First-principles data

revPBE gives the (100) face of orthorhombic AlGa₂PAs₂ [Imm2] (8.0 Å thick) an ionization energy of 5.14 eV.
r2SCAN+rVV10 gives an atomically thin sheet of monoclinic SnPt₂Se₆ [C2/m] (1 monolayer) an ionization energy of 5.74 eV.
rev-vdW-DF2 gives an atomically thin sheet of monoclinic PbSnO₂Cl₂ [Pc] (2-layer slab) an ionization energy of 7.17 eV.
DFT-LDA predicts that a sheet of MgAu2SiS4 [Pmn21] (1 layer) has an ionization energy of 5.59 eV.
In experiments on GaN (P63mc), the ionisation energy is 7.5 eV (p-type; sum of electron affinity and band gap). r2SCAN meta-GGA gives the (101̄0) face of gallium mononitride (8.4 Å thick) an ionization energy of 5.88 eV.
DFT (PBEsol) gives the (010) face of orthorhombic Na₃Ag₂Cl₅ [Immm] (11.0 Å thick) an ionization energy of 5.18 eV.
DFT (PBEsol) gives the (112̄0) face of trigonal SnSi₂Ge₃ [P3m1] (8.0 Å film with H-terminated surfaces) an ionization energy of 4.49 eV.
DFT-LDA predicts that the (0001) face of α-gallium sesquioxide [R3̄c] (4.5 Å thick) has an ionization energy of 6.49 eV.
DFT (PBE) gives the (112̄0) face of alpha-germanium(II) telluride [R3m] (12.7 Å thick) an ionization energy of 4.76 eV.
HSE06@PBE predicts that an atomically thin sheet of monoclinic In₃GaTe₄ [Pm] (3-layer slab) (remark: doubtful) has an ionization energy of 5.18 eV.
DFT-LDA gives the (112̄0) face of trigonal zinc silicon nitride [P3m1] (9.1 Å thick) an ionization energy of 5.27 eV.
DFT-LDA gives an atomically thin sheet of Bi₅SbTe₈Se (remark: doubtful) an ionization energy of 5.55 eV.
RPBE gives the (110) face of cubic plumbous chloride [Fm3̄m] (7.3 Å thick) an ionization energy of 6.31 eV.
DFT-LDA gives a slab cut parallel to the (100) plane of In₂NP (film thickness ~8 Å, plane indexed on the ordered lattice, Sb replacing the outermost P atoms) an ionization energy of 5.26 eV.
DFT-LDA gives the (112̄0) face of trigonal Sn₃Ge [P3m1] (9.1 Å film with H-terminated surfaces) an ionization energy of 4.85 eV.
PBE0@PBE predicts that a sheet of Al2Ga4Se5S (remark: doubtful) has an ionization energy of 6.84 eV.